{"compound": "Ge4Si3C", "space_group": "R3m", "system": "aluminum-on-silicon substitution (Al_Si) (site 1 of 3), sublattice concentration 1/12", "method": "GGA-PBEsol", "substitutional energy [eV]": -1.19}
{"compound": "Ag", "space_group": "R-3m", "system": "(11-20) surface, 4.3 Å film", "method": "CHGNet 0.3.0 (machine-learned potential)", "surface formation energy [J m⁻²]": 0.64, "experiment": "Ag (Fm-3m): mean surface energy 1.14 J/m² (crystal-vapor)"}